First-principles data

## rhombohedral ordered Ba<sub>0.5</sub>Ca<sub>0.5</sub>RuO<sub>4</sub> (R-3)
DFT-r2SCAN results
effective mass of electrons in the (001) plane: 4.4 m_e

## tetragonal Y<sub>2</sub>Ir<sub>4</sub>AlGe<sub>3</sub> (P-4m2)
DFT-r2SCAN results
volume: 17.7 Å^3/atom

## orthorhombic SrIn<sub>2</sub>Bi<sub>2</sub> (Cmcm)
r2SCAN+rVV10 results
formation energy: -0.39 eV per atom

## Na2PbUF8 (Pmmm)
r2SCAN+U results
electron DOS effective mass: 37 m_e
effective density of states for electrons at T = 300 K: 5.7e+21 cm^-3
energy separation to the next conduction band of the same spin: 0.02 eV
density of states effective mass of holes: 19 m_e
effective DOS N<sub>v</sub> (T = 300 K): 2e+21 cm^-3
energy separation to the next valence band of the same spin: 0.12 eV

## cubic Ba<sub>3</sub>Pd<sub>4</sub>Zn<sub>4</sub> (I-43m)
DFT-r2SCAN results
Ba 5d contribution to N(E<sub>F</sub>) in states per eV per Ba atom: 0.95
Pd 4d contribution to N(E<sub>F</sub>) in states per eV per Pd atom: 0.22
Zn 3d contribution to N(E<sub>F</sub>) in states per eV per Zn atom: 0.010

## orthorhombic RbNaCaCl<sub>4</sub> (Imma)
r2SCAN+rVV10 results
b-axis hole effective mass: 3.9 m_e
hole effective mass along [001]: 4.2 m_e
effective mass of holes in the a direction: 5.7 m_e

## orthorhombic Ca<sub>2</sub>Cu<sub>3</sub>P<sub>4</sub> (Ibam)
DFT-r2SCAN results
CIE L*: 68
colour parameter a*: -2
yellowness (b*): 0.00
chroma C*: 2

## orthorhombic TlSiF<sub>5</sub> (Imm2)
DFT-r2SCAN results
average Bader volume per Tl atom: 32.0 Å3
average Bader volume per Si atom: 2.5 Å3
average Bader volume per F atom: 16.4 Å3